DFT results

CdAsP (I212121), temperature: 300, mass of: Cd, mass: 48.0 / Boltzmann equation in the hybrid HSE06, with Cd's mass set to 48 / mean lattice thermal conductivity at 300 K by the Boltzmann equation in HSE06, with one element's mass changed 6.52 W/(m K) / lattice thermal conductivity in its best direction at 300 K by the Boltzmann equation in HSE06, with one element's mass changed 9.41 W/(m K) / lattice thermal conductivity in its worst direction at 300 K by the Boltzmann equation in HSE06, with one element's mass changed 4.70 W/(m K) / ratio of the best direction's lattice thermal conductivity to the worst's at 300 K by the Boltzmann equation in HSE06, with one element's mass changed 2.00 / mean lattice thermal conductivity with one isotope of each element at 300 K by the Boltzmann equation in HSE06, with one element's mass changed 6.56 W/(m K) / mean width of the phonons, as a share of their frequency, at 300 K by the Boltzmann equation in HSE06, with one element's mass changed 1.56 %